Computed values

- AlIr2Sr2 [Immm]: r²SCAN permittivity at 633 nm (ε1) -0.34, permittivity at 633 nm (ε2) 16
- PdBi2 [Fm-3m]: r2SCAN+rVV10 permittivity at 633 nm (ε1) -7.6, permittivity at 633 nm (ε2) 22
- Ga3Ru2Ni [P4/mmm]: r²SCAN permittivity at 633 nm (ε1) 4.0, permittivity at 633 nm (ε2) 13
- VHfCAs [P63mc]: r²SCAN permittivity at 633 nm (ε1) 2.5, permittivity at 633 nm (ε2) 17
- Ta6W5Ga [Immm]: r²SCAN permittivity at 633 nm (ε1) -0.15, permittivity at 633 nm (ε2) 27
- RuAlSi [P-1]: r²SCAN permittivity at 633 nm (ε1) 19, permittivity at 633 nm (ε2) 11
- GaPtMg2 [P63/mmc]: r²SCAN permittivity at 633 nm (ε1) 3.7, permittivity at 633 nm (ε2) 14
- Y4SiAs2Se [I-4m2]: r²SCAN permittivity at 633 nm (ε1) 7.1, permittivity at 633 nm (ε2) 9.3
- Ru2NbTi [P4/mmm]: r²SCAN permittivity at 633 nm (ε1) 16, permittivity at 633 nm (ε2) 31
- NiCu5Au4 [P4/mmm]: r²SCAN permittivity at 633 nm (ε1) -11, permittivity at 633 nm (ε2) 11
- Ga2CuPd6 [P42/mnm]: r²SCAN permittivity at 633 nm (ε1) -8.0, permittivity at 633 nm (ε2) 18
- InMg4Ba2Ge3 [P-4m2]: r²SCAN permittivity at 633 nm (ε1) 9.4, permittivity at 633 nm (ε2) 12
- Cs2BiTe3 [Cmcm]: r2SCAN+rVV10 permittivity at 633 nm (ε1) 4.8, permittivity at 633 nm (ε2) 3.2
- ScCu8Ga3 [P3m1]: r²SCAN permittivity at 633 nm (ε1) -18, permittivity at 633 nm (ε2) 24
- La2RhPd3Al4 [P-4m2]: r²SCAN permittivity at 633 nm (ε1) -6.1, permittivity at 633 nm (ε2) 15
- CoWP8 [P-31c]: r²SCAN permittivity at 633 nm (ε1) 18, permittivity at 633 nm (ε2) 20